Calculated properties

Q: What does ωB97M-V/C-PCM//B3LYP-D4 give for hydrolysis of the Si–O bond in the SiO2 cluster model Si(OSiH3)F2-OSiH3 by H2O in aqueous solution (no extra explicit H2O, [etchant] = 1 M, direct route, no adduct) (remark: this method missed its lab check)?
A: The free energy of the pre-reaction complex with respect to the isolated reactants at 25 °C is 13.0 kJ mol⁻¹, the free-energy level of the transition state relative to the separated reactants, Si-O bond making with Si-O scission and H transfer, 25 °C is 127.1 kJ mol⁻¹ and the Gibbs free energy of the product complex relative to the separated reactants at 25 °C is 27.5 kJ mol⁻¹.

Task: estimate the r2SCAN-D4/SMD//B3LYP-D4 result for the cleavage of the Si-N bond in Si(NH2)(OH)2-NH2 (Si3N4 cluster model) by aqueous HF in the presence of HCl (associative route in 1 M pre-associated etchant with 3 extra explicit solvent waters) (remark: this method missed its lab check).
Answer: free energy of the pre-reaction complex with respect to the isolated reactants at 25 °C -39.7 kJ mol⁻¹, free energy of TS1 (Si–F formation with H transfer) relative to the isolated reactants at 25 °C -19.0 kJ mol⁻¹, ΔG(INT1, adduct) at 25 °C relative to separated reactants -65.4 kJ mol⁻¹, ΔG‡ of TS2 (2 H transfers) measured from the separated reactants at 25 °C -56.8 kJ mol⁻¹, Gibbs free energy change from the separated reactants to the second intermediate, an adduct, at 25 °C -56.6 kJ mol⁻¹ and Gibbs free energy change at 25 °C from the separated reactants to the third transition state (3 H transfers) -54.0 kJ mol⁻¹